DFT results

At the RPBE//r²SCAN+rVV10 level, the removal of one surface atom as SiF2(g) on F-adsorbed Si(100) (θ = 3.4 F/nm², clean starting surface: p(2×2), buckled dimers) (1.18 nm² cell) (remark: not checked against measurements; an upper bound) shows an energy cost of removal at the easiest site found, with any ligands abstracted from the surface of 3.75 eV.
According to HSE06//r²SCAN+rVV10, the removal of one surface atom as H2O(g) on initially bare rutile TiO2(110), after adsorbing 7.8 HF per nm² (1.15 nm² cell) (remark: not checked against measurements; a rebuilt layer, which a real surface needn't reach; an upper bound; sensitive to the slab's thickness) has an energy cost of removal at the easiest site found, with any ligands abstracted from the surface of 0.58 eV.
At the r²SCAN+rVV10 level, the removal of one surface atom as NH3(g) on rearranged form of amorphous Si3N4 with NH2 and NH, after adsorbing 5.2 HCl per nm² (1.16 nm² cell) (remark: not checked against measurements; a rebuilt layer, which a real surface needn't reach; an upper bound; one patch of a glass that a learned potential made) shows an energy cost of removal at the easiest site found, with any ligands abstracted from the surface of 1.39 eV.
According to HSE06//r²SCAN+rVV10, the removal of one surface atom as HfF4(g) on amorphous HfO2 with 10.0 HF nm⁻² adsorbed on the clean surface (1.20 nm² cell) (remark: not checked against measurements; a rebuilt layer, which a real surface needn't reach; an upper bound; one patch of a glass that a learned potential made) has an energy cost of removal at the easiest site found, with any ligands abstracted from the surface of 2.24 eV.